Simulation summary

Calculations on Sn3In5Ag3Sb [Amm2] with PET-OMat-S (machine-learned potential) (remark: doubtful: it relaxed to a cell whose proportions differ from the given one's by over 8%; without LO-TO splitting) yield a highest Γ-point phonon frequency of 135 cm⁻¹.